Computed values

Task: estimate the r²SCAN result for In7Ir2Zr in I4/mmm, no. 139.
Answer: Zr 4d projected DOS at the Fermi level (states/eV per Zr atom) 0.59, Ir 5d projected DOS at the Fermi level (states/eV per Ir atom) 0.41, In 5s projected DOS at the Fermi level (states/eV per In atom) 0.028 and In 5p projected DOS at the Fermi level (states/eV per In atom) 0.18

Task: estimate the HSE06 result for C5H13NO in P212121.
Answer: calculated direct band gap 7.05 eV and calculated band gap with SOC 6.99 eV

Q: What does r²SCAN give for Ga4Cu4Sr3 in I-43m, no. 217?
A: The unscreened plasma frequency is 3.86 eV, the Fermi velocity v_F (rms) is 4.79 ×10⁵ m/s and the ρ_0λ product is 16.4 ×10⁻¹⁶ Ω m².

Q: What does r²SCAN+rVV10 give for CrVSe4 in P2/m?
A: The maximum ρλ over the transport axes is 40.1 ×10⁻¹⁶ Ω m² and the spin polarisation of the current is 0.0 %.

Task: estimate the r²SCAN result for V5Se4 in C2/m.
Answer: 46 component of the elastic stiffness tensor in Voigt notation 3.6 GPa

Q: What does r²SCAN+rVV10 give for AgLiCs2Cl4 in P4mm, no. 99?
A: The 5p orbital population per Cs atom (occupied states) is 6.0, the normalized first moment of the occupied Cs 5p projected density of states about the VBM is -7.37 eV, the 4d orbital population per Ag atom (occupied states) is 9.9, the normalized first moment of the occupied Ag 4d projected density of states about the VBM is -2.17 eV, the 3p orbital population per Cl atom (occupied states) is 5.7 and the normalized first moment of the occupied Cl 3p projected density of states about the VBM is -2.44 eV.

Task: estimate the r²SCAN result for FeMoSi in Pnma, no. 62.
Answer: unscreened plasma frequency 2.02 eV, Fermi velocity v_F (rms) 1.98 ×10⁵ m/s, ρ_0λ product 25.4 ×10⁻¹⁶ Ω m², minimum plasma energy ħω_p 1.28 eV, largest principal plasma frequency 2.65 eV and figure of merit ρλ along the optimal transport axis 15.1 ×10⁻¹⁶ Ω m²

Q: What does r²SCAN give for Zn2Cu2Ti2Zr in C2/m, no. 12?
A: The Zr 4d projected DOS at the Fermi level (states/eV per Zr atom) is 0.96, the Ti 3d projected DOS at the Fermi level (states/eV per Ti atom) is 1.05, the Cu 3d projected DOS at the Fermi level (states/eV per Cu atom) is 0.12 and the Zn 3d projected DOS at the Fermi level (states/eV per Zn atom) is 0.015.